PBEsol, with the gap widened to HSE06's run on RbAgO2 in Cmcm finished: electronic permittivity with the gap widened to HSE06's = 3.3, static permittivity with the gap widened to HSE06's = 6.2
PBEsol, with the gap widened to HSE06's run on InGeSe3 in P-31m finished: electronic permittivity with the gap widened to HSE06's = 7.9, static permittivity with the gap widened to HSE06's = 13.9
PBEsol, with the gap widened to HSE06's run on ZnBeO2 in Pna21, carriers: electrons finished: electronic permittivity with the gap widened to HSE06's = 3.4, static permittivity with the gap widened to HSE06's = 8.5
PBEsol, with the gap widened to HSE06's run on Ag2SiSe3 in Cc finished: electronic permittivity with the gap widened to HSE06's = 7.3, static permittivity with the gap widened to HSE06's = 10.4